Calculated properties

Formula, Symmetry, Case, Method, Remark, Result
HgZn2PAs, P4mm, -, LAK, -, density of states within about 0.2 eV of the Fermi energy 0.419 states/eV per atom
TiTaNbN3, P3m1, -, PET-OMAD-S (machine-learned potential), -, V/N 10.1 Å³ per atom
TiMoIr3Co3, P-4m2, +2% biaxial strain in the (001) plane, PET-MAD-S 1.6 (machine-learned potential), -, V/N 13.2 Å³ per atom
CaSrF4, R-3m, -, PBEsol, -, wavenumber of the lowest-lying optical phonon at the Brillouin zone centre (negative if imaginary) 115.0 cm^-1
SrAl2HfO6, R32, -, MACE-MPA-0+D3(BJ) (machine-learned potential), -, ΔEf -3.26 eV atom⁻¹
BaZrTe3, Pnma, -, PBEsol, -, ΔEf -1.24 eV atom⁻¹
Ga3Al4P4As3, R3m, -, MACE-MPA-0 (machine-learned potential), -, C44 35.60 GPa; Poisson's ratio (Hill) 0.294; Vickers hardness predicted by an empirical model 6.117 GPa; vL (polycrystal) 6.204 km s⁻¹; vt (polycrystal) 3.350 km s⁻¹; Debye temperature derived from elastic moduli 398.0 K
AlB7N8, Cmm2, -1% [100] uniaxial strain, PBE+D3(BJ), -, unit cell dimension a 5.135 angstrom; b-axis lattice constant 12.94 angstrom; unit-cell parameter c 4.492 angstrom; mass density 2.389 g/cm^3; average distance from each atom to its closest neighbor 1.466 angstrom; distance from aluminum to the closest atom in its first coordination shell 1.682 angstrom
In2CeAs2, P-3m1, -, PBE, doubtful, unit-cell parameter c 6.483 angstrom
SnCuO2, P4mm, -, LDA, -, density of states within about 0.2 eV of the Fermi energy 0.492 states/eV per atom; Fermi velocity averaged over the Fermi surface 3.068 10⁵ m/s
GaAl, R-3m, -, PBE, -, V/N 17.6 Å³ per atom
La2CoSnO6, P4/mmm, at 6 gigapascals, PBEsol, doubtful, highest spin moment of any atom 0.514 μB
ZrPbS, P4/nmm, under biaxial strain of -1.5% in the (001) plane, PBE, -, "total DOS at the Fermi energy 0.391 states/eV per atom; average in-plane normal stress (+ tensile, − compressive) -3.052 GPa"
YScAlN3, P3m1, -, PBE, -, harmonic average of the effective mass of holes over crystal directions 0.423 m_0
In6AlP5As2, R3m, under biaxial strain of +3% in the (0001) plane, LAK, -, electron effective mass 0.10 m_0
Cd6S3SeTe2, P3m1, -, PBEsol, -, ΔEf -0.49 eV atom⁻¹
ScInGa2O6, R3, -, PBEsol, -, Hill shear modulus 75.30 GPa; Hill-averaged Young's modulus 198.4 GPa; C11 325.1 GPa; C12 165.6 GPa; C13 110.7 GPa
MnFe2Pt9, P4/mmm, -, PBE, -, computed band-gap energy 0.00 eV
Ta2WSi6, C222, -, PBE, -, mass density 9.179 g/cm^3; average distance from each atom to its closest neighbor 2.565 angstrom; unit cell dimension a 4.742 angstrom; b-axis lattice constant 8.300 angstrom; unit-cell parameter c 6.566 angstrom; mean distance d_avg of the 10 nearest atoms from the W site 2.685 angstrom
CuSe, F-43m, -, PET-OMat-S (machine-learned potential), -, bulk modulus B0 71 GPa
Co2PtNi, Pmmm, -, LAK, -, net magnetization 1.26 Bohr magnetons per atom
InAlAsBi, Pmm2, -, PET-OMat-S (machine-learned potential), -, bulk modulus B0 43 GPa
Ga3Al3P4As2, Pmm2, -, PET-OMat-S (machine-learned potential), -, wavenumber of the lowest-lying optical phonon at the Brillouin zone centre (negative if imaginary) 60.26 cm^-1
K4SnS4, P-43m, -, PBEsol, -, electron effective mass 0.41 m_0